DFT results

Q: What does PET-OMat-S (machine-learned potential) give for the zirconium scandium carbide Zr4Sc2C3 in #12?
A: The transverse speed of sound in a polycrystal is 3.004 km/s and the elastic Debye temperature is 385.8 K.

Task: estimate the PET-MAD-S 1.6 (machine-learned potential) result for Zn2Sn2BiP2As in #5.
Answer: transverse speed of sound in a polycrystal 2.296 km/s and elastic Debye temperature 257.3 K

Task: estimate the HISS result for Cu2InGaSe3S in #1.
Answer: transverse speed of sound in a polycrystal 2.361 km/s and elastic Debye temperature 279.1 K

Q: What does r²SCAN give for Al2B3N5 in Imm2?
A: The transverse speed of sound in a polycrystal is 7.768 km/s and the elastic Debye temperature is 1302 K.